DFT results

strontium hexafluorogermanate (SrGeF$_{6}$) in R-3 by r2SCAN -> dimensionless Fröhlich coupling strength for electrons 4.64, polaronic binding energy of a conduction electron 212 meV, electron effective mass including polaronic renormalisation 2.1 m₀, mean longitudinal optical phonon energy 43 meV
La$_{2}$Te$_{4}$O$_{11}$ in C2/c, electrons by r²SCAN+SOC -> largest ratio of power factor to scattering time at room temperature 7.7 ×10¹⁰ W/(m K² s), largest ratio of power factor to scattering time at 600 K 11 ×10¹⁰ W/(m K² s), largest ratio of power factor to scattering time at 900 K 13 ×10¹⁰ W/(m K² s)
BaGa$_{4}$O$_{7}$ in Pmn2$_{1}$ by r2SCAN -> formation energy per atom -2.28 eV per atom
yttrium heptatantalate (YTa$_{7}$O$_{19}$) in P-6c2 by r2SCAN -> elastic constant C$_{11}$ 282 GPa, elastic constant C$_{12}$ 236 GPa, elastic constant C$_{13}$ 98.6 GPa, elastic constant C$_{33}$ 389 GPa, elastic constant C$_{44}$ 77.2 GPa
TeOF$_{2}$ in P2$_{1}$ by r2SCAN -> elastic constant C$_{44}$ 21.5 GPa, elastic constant C$_{55}$ 8.6 GPa, elastic constant C$_{66}$ 37.1 GPa, elastic constant C$_{15}$ 3.7 GPa, elastic constant C$_{25}$ -2.8 GPa, elastic constant C$_{35}$ 6.7 GPa
rock-salt titanium monocarbide, electrons by r²SCAN+SOC (remark: The undoped crystal's own electrons and holes change the coefficient by 10 μV/K or more up to 10²¹ per cm³ at 300 K, up to 10²¹ at 600 K and up to 10²¹ at 900 K, and the second set's often at heavier doping and lower temperature too. Those values hang on the overlap, and on giving electrons and holes the same relaxation time. r2SCAN can close a real gap. HSE06 gives these bands no gap) -> thermoelectric power (TEP) at 600 K with doping of 1e+18 per cubic centimetre -10 uV/K, thermoelectric power (TEP) at 600 K with doping of 1e+19 per cubic centimetre -10 uV/K, thermoelectric power (TEP) at 600 K with doping of 1e+20 per cubic centimetre -10 uV/K, thermoelectric power (TEP) at 600 K with doping of 1e+21 per cubic centimetre -11 uV/K
potassium silver carbonate (KAgCO$_{3}$) in Pcca by r2SCAN -> high-frequency dielectric constant 3.27, ionic dielectric constant ε$_{ion}$ 2.87, refractive index n 1.81, birefringence 0.048, optical reflectivity at photon energies below E$_{g}$ 0.083, electronic dipole polarizability 8.84 Å³ per formula unit
NaMnAsO$_{4}$ in Pnma by r²SCAN+U and HSE06 -> highest polar LO phonon frequency 894 1/cm